## Li3ClIBr (Cc)
PBEsol results
heat of formation: -1.62 eV per atom

## ScGaAl<sub>2</sub>N<sub>4</sub> (P4mm), at 4 GPa
HSE06 results
calculated bandgap: 1.87 eV

## InGaGe<sub>2</sub>O<sub>7</sub> (Imma)
r2SCAN results
average volume per atom: 10.0 A^3/atom

## SnSi<sub>3</sub> (P-6m2), +1% uniaxial strain along [0001]
r2SCAN results
unit-cell parameter a: 4.018 angstrom
c lattice constant: 13.51 angstrom
density: 3.570 g/cm3
mean nearest-neighbour (NN) spacing: 2.429 angstrom
shortest Sn–X distance (X in the first shell): 2.533 angstrom
longest Sn bond length in the first coordination shell: 2.624 angstrom

## Be<sub>3</sub>CdSe<sub>2</sub>Te<sub>2</sub> (C2)
PBEsol results
bulk modulus B<sub>0</sub>: 62 GPa

## PbSi<sub>6</sub>C (P3m1)
GFN1-xTB (tight binding) results
remark: without LO-TO splitting
maximum zone-center phonon frequency (no LO-TO splitting): 529 cm⁻¹

## Ga<sub>3</sub>Al<sub>2</sub>As<sub>3</sub>P<sub>2</sub> (Cm), +2.25% shear strain between [001] and [010]
SG4 results
calculated bandgap: 1.13 eV

## ZnHg4Se5 (I-4)
MACE-MPA-0 (machine-learned potential) results
lowest Γ-point phonon frequency excluding acoustic modes (imaginary reported as negative): 20.84 cm⁻¹

## TeSe<sub>2</sub> (C2/m), -1.5% biaxial strain in the (100) plane
r2SCAN+D3(BJ) results
average volume per atom: 31.1 A^3/atom

## PtPdAgMg (Pmmm)
r2SCAN results
near-Fermi-level density of states (DOS, window half-width ≈ 0.2 eV): 0.365 states/eV per atom
avg. Fermi velocity v<sub>F</sub>: 7.294 10⁵ m/s
orientationally averaged unscreened plasma frequency: 6.550 eV
direction-averaged ρλ: 10.15 10⁻¹⁶ Ω m²

## TiNb<sub>2</sub>Cr (P4/mmm)
HSE06 results
calculated bandgap: 0.00 eV

## CaSiTeO<sub>6</sub> (P-6c2), +3% uniaxial strain along [0001]
PBEsol results
remark: without LO-TO splitting
maximum zone-center phonon frequency (no LO-TO splitting): 798 cm⁻¹

## ZnCrF6 (R-3), -2.4% uniaxial strain along [0001]
r2SCAN results
calculated bandgap: 0.67 eV

## Y<sub>3</sub>TiN<sub>4</sub> (Cmmm)
PET-OMat-S (machine-learned potential) results
average volume per atom: 13.3 A^3/atom

## wurtzite InAs (P6<sub>3</sub>mc)
r2SCAN results
unit-cell parameter a: 4.311 angstrom
c lattice constant: 7.085 angstrom
density: 5.526 g/cm3
mean nearest-neighbour (NN) spacing: 2.643 angstrom
experiment: a = 4.274 Å (wurtzite); InAs (F-43m): density = 5.666 g/cm³

## SrPd<sub>2</sub>SiAs (I4mm)
HSE12s results
calculated bandgap: 0.00 eV

## Al<sub>4</sub>AsSb<sub>3</sub> (Pmm2)
OFR2 results
conduction-band effective mass: 0.20 m_e

## KBaBi (F-43m), on the lattice of KBaSb
N12-SX results
calculated lowest direct band-gap energy E<sub>dir</sub>: 1.859 eV

## Ta<sub>2</sub>Ru (I4/mcm)
LDA results
near-Fermi-level density of states (DOS, window half-width ≈ 0.2 eV): 0.978 states/eV per atom

## VNi (Cmmm), on the lattice of VRh
WC results
near-Fermi-level density of states (DOS, window half-width ≈ 0.2 eV): 1.644 states/eV per atom
avg. Fermi velocity v<sub>F</sub>: 1.772 10⁵ m/s

## orthorhombic Ti3ZnB4 (No. 47)
HSE06 results
near-Fermi-level density of states (DOS, window half-width ≈ 0.2 eV): 0.151 states/eV per atom

## Ta2WNb3 (Amm2)
r2SCAN results
λ: 0.870
electron MFP at 300 K: 3.723 nm

## PdAlO<sub>2</sub> (P6<sub>3</sub>/mmc)
SevenNet-l3i5 (machine-learned potential) results
elastic stiffness coefficient c<sub>44</sub>: 32.85 GPa
Poisson's ratio ν<sub>H</sub> in the Hill approximation: 0.299
isotropic aggregate V<sub>P</sub>: 6.026 km s⁻¹
isotropic aggregate V<sub>S</sub>: 3.226 km s⁻¹
elastic Debye temperature θ<sub>D</sub>: 485.4 K

## PRhF<sub>6</sub> (R-3)
N12 results
net magnetization: 0.25 μ_B/atom